{"compound": "pristine Cu2O(111)", "system": "ordered monolayer of the sulfonic acid C6H6O3S (R-SO3H → RSO3* + H*, R = phenyl, H* on a surface anion), molecular coverage 3.23 nm⁻², 1 per periodic cell", "method": "rev-vdW-DF2", "remark": "this kind of calculation missed its lab check; such tilts were far too large; a non-stoichiometric surface may be more stable; includes a rearrangement of the surface", "cant angle of the chains from the surface normal [degrees]": 36}
{"compound": "bare AlN(10-10)", "system": "ordered monolayer of the thiol C8H18S (R-SH → RS* + H*, R = octyl, H* on a surface anion), 3.24 molecules per nm², 1 per cell", "method": "rev-vdW-DF2", "remark": "this kind of calculation missed its lab check; such tilts were far too large", "cant angle of the chains from the surface normal [degrees]": 52}
{"compound": "bare Ru(0001)", "system": "ordered monolayer of the thiol C8H18S (R-SH → RS* + ½ H2, R = octyl), 3.97 molecules per nm², 1 per cell", "method": "rev-vdW-DF2", "remark": "this kind of calculation missed its lab check; such tilts were far too large", "cant angle of the chains from the surface normal [degrees]": 47}
{"compound": "clean Ir(111)", "system": "ordered monolayer of the thiol C12H26S (R-SH → RS* + ½ H2, R = dodecyl), molecular coverage 5.24 nm⁻², 1 per periodic cell", "method": "rev-vdW-DF2", "remark": "this kind of calculation missed its lab check; such tilts were far too large", "cant angle of the chains from the surface normal [degrees]": 3}
{"compound": "clean Cu(111)", "system": "ordered monolayer of the thiol C8H18S (R-SH → RS* + ½ H2, R = octyl), molecular coverage 3.64 nm⁻², 1 per periodic cell", "method": "rev-vdW-DF2", "remark": "this kind of calculation missed its lab check; without the metal adatoms that real thiolates bind; such tilts were far too large", "cant angle of the chains from the surface normal [degrees]": 53}
{"compound": "clean Ag(111)", "system": "ordered monolayer of the phosphonic acid C18H39O3P (R-PO(OH)2 → RPO3H* + ½ H2, R = octadecyl), molecular coverage 3.47 nm⁻², 1 per periodic cell", "method": "rev-vdW-DF2", "remark": "this kind of calculation missed its lab check; such tilts were far too large", "cant angle of the chains from the surface normal [degrees]": 52}
{"compound": "bare Co(0001)", "system": "ordered monolayer of the amine C12H27N (R-NH2 → RNH2*, R = dodecyl), 3.81 molecules per nm², 1 per cell", "method": "rev-vdW-DF2", "remark": "this kind of calculation missed its lab check; such tilts were far too large", "cant angle of the chains from the surface normal [degrees]": 52}
{"compound": "pristine m-HfO2(001)", "system": "ordered monolayer of the phosphonic acid C10H6F17O3P (R-PO(OH)2 → RPO3H* + H*, R = 1H,1H,2H,2H-perfluorodecyl, H* on a surface anion), molecular coverage 1.9 nm⁻², 1 per periodic cell", "method": "rev-vdW-DF2", "remark": "this kind of calculation missed its lab check; such tilts were far too large; protons moved, so the layer isn't quite the equation's product; includes a rearrangement of the surface; the reference surface relaxed to a lower form", "cant angle of the chains from the surface normal [degrees]": 62}
{"compound": "pristine m-WO3(001)", "system": "ordered monolayer of the phosphonic acid C18H39O3P (R-PO(OH)2 → RPO3H* + H*, R = octadecyl, H* on a surface anion), molecular coverage 1.84 nm⁻², 1 per periodic cell", "method": "rev-vdW-DF2", "remark": "this kind of calculation missed its lab check; such tilts were far too large; protons moved, so the layer isn't quite the equation's product", "cant angle of the chains from the surface normal [degrees]": 69}
{"compound": "clean Mo(110)", "system": "ordered monolayer of the amine C10H6F17N (R-NH2 → RNH2*, R = 1H,1H,2H,2H-perfluorodecyl), molecular coverage 2.38 nm⁻², 1 per periodic cell", "method": "rev-vdW-DF2", "remark": "this kind of calculation missed its lab check; such tilts were far too large", "cant angle of the chains from the surface normal [degrees]": 56}
{"compound": "bare W(110)", "system": "ordered monolayer of the thiol C10H5F17S (R-SH → RS* + ½ H2, R = 1H,1H,2H,2H-perfluorodecyl), 2.36 molecules per nm², 1 per cell", "method": "rev-vdW-DF2", "remark": "this kind of calculation missed its lab check; such tilts were far too large", "cant angle of the chains from the surface normal [degrees]": 55}
{"compound": "clean alpha-Al2O3 (0001)", "system": "ordered monolayer of the amine C10H6F17N (R-NH2 → RNH2*, R = 1H,1H,2H,2H-perfluorodecyl), molecular coverage 2.56 nm⁻², 1 per periodic cell", "method": "rev-vdW-DF2", "remark": "this kind of calculation missed its lab check; such tilts were far too large", "cant angle of the chains from the surface normal [degrees]": 52}
{"compound": "bare wurtzite ZnO(10-10)", "system": "ordered monolayer of the thiol C4H10S (R-SH → RS* + H*, R = butyl, H* on a surface anion), 2.98 molecules per nm², 1 per cell", "method": "rev-vdW-DF2", "remark": "this kind of calculation missed its lab check; such tilts were far too large", "cant angle of the chains from the surface normal [degrees]": 93}
{"compound": "bare Au(111)", "system": "ordered monolayer of the phosphonic acid C8H19O3P (R-PO(OH)2 → RPO3H* + ½ H2, R = octyl), 4.58 molecules per nm², 1 per cell", "method": "rev-vdW-DF2", "remark": "this kind of calculation missed its lab check; such tilts were far too large; without the herringbone reconstruction", "cant angle of the chains from the surface normal [degrees]": 39}
{"compound": "4H-SiC(0001), with one OH on each top Si atom", "system": "ordered monolayer of the aminosilane C22H49NSi (O-H* + R-SiMe2(NMe2) → O-SiMe2R* + HNMe2, R = octadecyl), molecular coverage 3.05 nm⁻², 1 per periodic cell", "method": "rev-vdW-DF2", "remark": "this kind of calculation missed its lab check; on the hexagonally stacked one of this polytype's two terraces; such tilts were far too large", "cant angle of the chains from the surface normal [degrees]": 53}
{"compound": "H-passivated Ge(100)-2×1 surface with H–Ge–Ge–H dimers", "system": "ordered monolayer of the alkyne C6H10 (Ge-H* + R-C≡CH → Ge-CH=CHR*, R = butyl), molecular coverage 3.13 nm⁻², 1 per periodic cell", "method": "rev-vdW-DF2", "remark": "this kind of calculation missed its lab check; such tilts were far too large", "cant angle of the chains from the surface normal [degrees]": 65}
{"compound": "(101)-oriented α-cristobalite SiO2 with 4.9 × 10¹⁴ single ≡Si-OH groups per cm²", "system": "ordered monolayer of the silanetriol C12H28O3Si (O-H* + R-Si(OH)3 → O-Si(OH)2R* + H2O, R = dodecyl), molecular coverage 2.45 nm⁻², 1 per periodic cell", "method": "rev-vdW-DF2", "remark": "this kind of calculation missed its lab check; such tilts were far too large; the silanes aren't cross-linked", "cant angle of the chains from the surface normal [degrees]": 63}